Simulation summary

| Crystal | Space group | Method | Mean atomic volume [Å3/atom] |
|---|---|---|---|
| Zn2Cd5Hg2Te3Se6 | I-4m2, no. 119 | r²SCAN+rVV10 | 28.9 |